Compound; System; Method; Remark; Result
gaseous Hf(SH); name: (sulfanyl)hafnium; r2SCAN-D4//ωB97X-D3(BJ); not checked against measurements; vertical detachment energy of the rearranged negative ion 1.80 eV
HNEt2 adsorbed on bare NiSi(010), in the setting Pnma, whose b is the shortest axis; coverage 0.89 per nm², intact; vdW-DF2; "the thin slab distorts; the surface is metastable, as it has a lower form"; shortest interfacial N-Si bond, adsorbate N to substrate Si 2.08 Å
thermal ALD of CoSi on Co/Si-terminated CoSi(100) using Co(CO)3(NO) and then SiH4; doses: 10 Pa for 2 s then 100 Pa for 10 s, with 5 s purges; a mean-field microkinetic model on r2SCAN+rVV10//rev-vdW-DF2 (worse than guessing on published processes); "this model missed its lab check; growth from the precursor alone may be false; the model has no sink for the precursor's carbon, so any that stays limits growth; saturation is unsure, as dense layers rebuild the surface; the slab's lower magnetic state isn't used; no growth of CoSi, with solid Si3N4 favoured; that may be false, as this functional puts deposition too far uphill; the precursor alone deposits more if its residues can form a compound; not yet steady"; "net GPC (Co, 200 °C) 0.037 atoms/nm²; net GPC (Si, 200 °C) 0.075 atoms/nm²"
TiN(001)/a-HfO2/a-SiO2/TiN(001) with 1.7 nm⁻² of excess O; "O atom (bonded to 3 Hf at 2.11 to 2.13 Å; 2.7 Å from the defect's centre; 4.3 Å into the amorphous HfO2 from the electrode's outer plane) at H on O's site (2.1 Å into the amorphous HfO2 from the electrode's outer plane) in a stack"; r2SCAN ΔSCF; "atoms' shifts narrowly missed their lab check; one small model of the interface; the shift's zero is unsure by a few tenths of an eV"; E_B(O 1s) − ⟨E_B⟩(O 1s in defect-free amorphous HfO2, 3–5.5 Å from the metal) 0.18 eV